Simulation summary

1. In-Ga-Zn oxide (amorphous, 1:2:1 metal atomic ratio), O atom (neighbours Ga at 1.88 Å (which has 4 O), Zn at 1.92 Å (4 O), Zn at 1.95 Å (4 O)), defect-free, melt-quenched sample 4: r2SCAN ΔSCF (remark: not checked against measurements; a learned potential made the glass) ΔBE(O 1s) relative to the O mean in the defect-free film -0.24 eV
2. LaAl2 (Fd-3m), C at an interstitial site (C_i): LAK + defect scattering theory (remark: not checked against measurements) dρ_0/dc (c → 0) 34.1 μΩ cm per at.%
3. amorphous SiO2 with 4.1 OH per nm², reaction O-H* + Ru(PhEt)(Et-chd) → O-Ru(Et-chd)(PhEt·H)* (Ru(PhEt)(Et-chd) = (1-ethyl-1,4-cyclohexadiene)(ethylbenzene)ruthenium), 1.45 nm² cell, gas at 10 Pa: transition-state theory on ωB97M-V//r2SCAN+rVV10 (remark: r2SCAN+rVV10 missed its lab check on sticking probabilities; a lower path may exist; an approximate top, which may be no true saddle; one patch of a glass that a learned potential made; the adsorbed and transition states count from slightly different forms of the surface; the product can fall back, so it assumes a further step that takes 1 s; the slab has a lower form; with estimated vibrations) log10 of the net rate per site in s⁻¹ at 150 °C, ignoring competing reactions -5.4, log10 of the net rate per site in s⁻¹ at 250 °C, ignoring competing reactions -6.9, log10 of the net rate per site in s⁻¹ at 350 °C, ignoring competing reactions -8.3, log10 of the net rate per site in s⁻¹ at 450 °C, ignoring competing reactions -9.3
4. beta-Si3N4, As substituting for Si (As_Si), net magnetization 0 μB (q = +1), 1 μB (q = 0): DD-r2SCAN (remark: one charge is never the lowest (negative U)) (+/0) CTL above the VBM 4.23 eV, (+/0) CTL below the CBM 2.72 eV
5. gas-phase ligand-exchange reaction WCl6 + SiH2Cl2 → WHCl5 + SiHCl3: transition-state theory with Eckart tunneling on r2SCAN-D4//ωB97X-D3(BJ) (remark: not checked against measurements) log10 of the bimolecular rate constant in cm³/(molecule·s) at 100 °C (high-pressure limit) -29.9, log10 of the bimolecular rate constant in cm³/(molecule·s) at 200 °C (high-pressure limit) -26.7, log10 of the bimolecular rate constant in cm³/(molecule·s) at 300 °C (high-pressure limit) -24.6, log10 of the bimolecular rate constant in cm³/(molecule·s) at 400 °C (high-pressure limit) -23.1
6. gas-phase dissociative electron attachment e⁻ + TiCpF3 → TiCpF2 + F⁻: B2GP-PLYP-D3(BJ)//ωB97X-D3(BJ) (remark: not checked against measurements) thermochemical reaction threshold ΔE(0 K) 2.02 eV
7. perovskite SrTiO3 with 4 La for Sr and 4 Al for Ti in 8 formula units, one quasi-random cell, stress-free, space group Cc, pseudocubic axes a ≤ b ≤ c: r2SCAN+rVV10 (remark: not checked against measurements) lattice parameter a 3.827 Å, length of lattice vector b 3.847 Å, cell parameter along the c axis 3.847 Å, V/Z 56.64 Å3, mean interoctahedral B–X–B bond angle 169.8 degrees, maximum angular distortion of the unit cell from 90° 0.2 degrees
8. the gas-phase ion-pair formation e⁻ + NbO2(OH) → NbO(OH)⁺ + O⁻ + e⁻: r2SCAN-D4//ωB97X-D3(BJ) (remark: not checked against measurements) thermochemical reaction threshold ΔE(0 K) 12.68 eV
9. CH3CH2CH2CH adsorbed on Ru(10-15): rev-vdW-DF2 shortest C-Ru distance (adsorbate C, surface Ru) 2.01 Å, shortest H-Ru distance (adsorbate H, surface Ru) 1.89 Å, d_max(C-C) within the adsorbate 1.53 Å, length of the C–H bond in the adsorbed state 1.20 Å
10. BN adsorbed on Al/Co-terminated CoAl(110): rev-vdW-DF2 (remark: this method missed its lab check) energy of formation from BH3(g), NH3(g) and H2(g) -1.10 eV
11. isolated Mn atom on suspended graphene with a 555-777 reconstructed double vacancy, adatom at its binding site: r2SCAN+rVV10 net Bader charge of Mn 0.67 e, Mn magnetic moment (Hirshfeld) 5.59 μB, spin moment of the whole cell (N↑ − N↓) 5.99 μB, shortest Mn-C distance 2.33 Å
12. gaseous GaHF2, name: difluorohydridogallium: ωB97M-V without VV10//ωB97X-D3(BJ) (remark: not checked against measurements) rotationally averaged electronic polarisability in the static limit 3.94 Å3